First-principles data

single ruthenium adatom on platinum (111) subjected to 3% in-plane biaxial compression / r²SCAN+rVV10 (remark: this method missed its lab check on metal adatoms; the program warned about an electronic state) / E_ad, free-atom reference (negative for exothermic adsorption): -4.562 eV
otherwise H-covered Si(001)-2×1 with rebonded SB steps, reaction GeCl4(g) → GeCl3* + Cl* (dissociative adsorption) at the two atoms of the upper terrace's last dimer (bare Si and bare Si), 4.73 nm² cell / HSE06-D3(BJ)//r²SCAN+rVV10 (remark: not checked against measurements) / adsorption energy before reaction (negative if bound): -0.52 eV / energy of reaction, from isolated reactants to product: -3.38 eV
niobium diboride [P6/mmm], Zn_i / r²SCAN (remark: not checked against measurements; the ideal crystal is unstable in this method; it pushes an atom of B off its site) / solution energy of Zn relative to bulk Zn: 7.37 eV
substitutional N on the Si site with added H near the Si4O5N2/Si(001) interface, 2.1 Å into the Si from interface 1 / HISS (remark: one site in one model; one charge is only metastable; the passivant doesn't stay bonded at the defect; the defect moves or rebonds away from this site; includes a wider rearrangement of the stack; its rebonding leaves an atom further out short of a bond; its depth differs with its charge; the same calculation in HSE06 missed its lab check) / (0/-1) charge transition level above the Si VBM: 2.99 eV
dimerized Ge(100)-(2×1) slab with one Ge–SH and one Ge–H bond per dimer (all Ge–SH on the same side of the row), band of the Ge-S stretch of SH bonded to Ge (4 modes per cell), 1.3 nm² cell / r²SCAN+rVV10 / ⟨d⟩ of the stretching bonds: 2.247 Å / Cartesian force constant of the bonded pair projected onto the bond axis: 10.2 eV/Å²
SiCl3OC(CH3)(CHC(CH3)(O)) adsorbed on Sc/Si-terminated ScSi(010) (axes c < a < b) / rev-vdW-DF2 (remark: a lower, chelated state may have been missed) / nearest-neighbour O_ads–Sc_surf distance: 2.05 Å / nearest-neighbour C_ads–Sc_surf distance: 2.45 Å / nearest-neighbour Cl_ads–Sc_surf distance: 2.75 Å / max. C-C bond length (adsorbate): 1.52 Å / d_max(C-O) within the adsorbate: 1.50 Å / d_O–Si of the adsorbed species: 1.59 Å
*CH3NCH2 → *CH3NCH + *H on NiAl(100) (Al-terminated) / harmonic transition-state theory on rev-vdW-DF2 (remark: this method missed its lab check on barriers) / log10(k_f/s⁻¹) at 200 °C: 8.2 / log10(k_f/s⁻¹) at 300 °C: 9.2 / log10(k_f/s⁻¹) at 400 °C: 9.9 / log10 of the reverse rate constant in s⁻¹ at 300 °C, per site at unit coverages: 5.4 / log10 of the fraction of gas-phase collisions with the surface that lead to reaction at 300 °C: 0.0
4H-silicon carbide [P63mc], vanadium dopant on a Si site adjacent to a P dopant on a C site, 4H polytype, charge +1, spin 1/2, on the quasi-cubic site of C and the quasi-cubic site of Si, about Cs symmetry / r²SCAN on HSE06 geometries / integrated spin density summed over all C sites: 0.01 electrons / integrated spin density summed over all P sites: 0.00 electrons / integrated spin density summed over all Si sites: 0.07 electrons / integrated spin density summed over all V sites: 0.92 electrons
an O dangling bond (backed by one Ge) with added H near the interface of GeO2 on Ge(110), 1.6 Å into the amorphous GeO2 from interface 1 / HSE (remark: one site in one model) / net magnetic moment (spin only) in charge state 0: 0.00 μB
Rh-substituted PtSi(011) (Si-terminated, one Si → Rh, site depth 1.9 Å), axes b < a < c / r²SCAN+rVV10 on rescaled rev-vdW-DF2 geometries (remark: the same calculation in rev-vdW-DF2 missed its lab check on pure metals) / E_sub (Rh replacing Si, solid Rh and Si as references): 1.56 eV / seg. energy (ref. like site at depth 5.1 Å, negative favors this site): -0.11 eV
aqueous [TiF2(OH)3(H2O)]²⁻, octahedral, doublet / ωB97M-V/SMD//B3LYP-D4 with no outer waters / orbital energy of the HOMO: -6.434 eV / E_LUMO (possibly a diffuse state): 0.804 eV / continuum solvation energy: -999.4 kJ/mol / dipole moment (origin at the center of mass): 12.19 D
amorphous In-Ga-O with In:Ga = 2:1, O atom (bonded to 3 In and 1 Ga; 2.79 Å from the defect) at interstitial H (charge -1; as H on metal; nearest metals In at 1.8 Å, Ga at 2.5 Å, Ga at 2.8 Å, Ga at 2.9 Å and Ga at 3.0 Å) / r²SCAN (remark: not checked against measurements; a learned potential made the glass; usually not the lowest form at this charge; includes a lasting rearrangement of the glass; without the cell's charged background, about 0.2 eV higher per unit of positive charge; with the core hole its sign may differ) / initial-state chemical shift of the O 1s binding energy from its mean in the defect-free film: 0.44 eV / initial-state O 1s core-level binding energy shift relative to the same atom in the defect-free structure: 0.17 eV